Computed values

Calculations on C5 Mo2 Ta1 W2 [P3m1, No. 156] (under +4.5% shear between [0001] and [1-100]) with GGA-PBEsol yield a DOS near EF (about ±0.4 eV) of 0.292 states/eV per atom, a ΔE vs. the undeformed cell of 16.48 meV atom⁻¹ and a shear stress τ of 11.10 GPa.
With DFT-LDA, we obtain for Sn3Si5C4Ge4 [P3m1] (at 10 GPa) a DOS near EF (about ±0.4 eV) of 0.210 states/eV per atom.
With DFT-LDA, we obtain for zirconium diphosphide (ZrP2) [Pnma, No. 62] (remark: doubtful: the average over energy may be far from the value at the Fermi level itself, and can even change the other way) a DOS near EF (about ±0.4 eV) of 0.180 states/eV per atom.
Calculations on Co8 Ge1 Si3 [Pm, No. 6] with PW91 yield a DOS near EF (about ±0.4 eV) of 0.974 states/eV per atom, a spin polarization near EF of -8.81 % and a largest atomic spin magnetic moment of 0.404 Bohr magnetons.
With optB88-vdW, we obtain for InGaBSb3 [Cm] (-1% uniaxial strain along [010]) a DOS near EF (about ±0.4 eV) of 0.119 states/eV per atom.
Calculations on Ge1 Sn5 [Cm, No. 8] with GGA-PBEsol yield a DOS near EF (about ±0.4 eV) of 0.114 states/eV per atom.
With WC, we obtain for NbNi9Al2 [P4/mmm] (+0.75% uniaxial strain along [100]) (remark: doubtful) a DOS near EF (about ±0.4 eV) of 0.502 states/eV per atom.
With GGA-PBEsol, we obtain for Hf2 N6 Ti3 Zr1 [Cm, No. 8] (under biaxial strain of -2% in the (001) plane) a DOS near EF (about ±0.4 eV) of 0.355 states/eV per atom, a ΔE vs. the undeformed cell of 14.94 meV atom⁻¹ and an average in-plane stress (σxx + σyy)/2 (tensile > 0) of -11.35 GPa.